## (10-10)-oriented wurtzite ZnO with 4.5 HF/nm² adsorbed on a previously adsorbate-free surface, 1.34 nm² cell
r²SCAN+rVV10 results
remark: a rebuilt layer, which a real surface needn't reach; from a provisional projection
⟨ICOHP⟩ of intact Zn–O back bonds, before modification, surface Zn sites taking up 1 added F: -2.19 eV
mean ICOHP per intact Zn–O back bond in the modified surface, surface Zn carrying 1 added F: -2.10 eV

## aminated monoclinic HfO2(001), with 3.8 bridging NH2 and 3.8 bridging OH per nm², after replacing 1.9 NH2 per nm² by Br, 1.05 nm² cell
r²SCAN+rVV10 results
remark: a rebuilt layer, which a real surface needn't reach; from a provisional projection; the starting surface has a lower form
⟨ICOHP⟩ of intact Hf–O back bonds, before modification, surface Hf sites taking up 1 added Br: -5.11 eV
mean ICOHP per intact Hf–O back bond in the modified surface, surface Hf carrying 1 added Br: -4.92 eV